r2SCAN+rVV10 run on Sn3Zn3TaZr2Mg3 (P-1), P-1 ordered phase, 44% dissimilar pairs (remark: doubtful: it includes the strain energy of another functional's geometry) finished: energy relative to the P-1 ordering with 67% unlike pairs = -3.807 meV per atom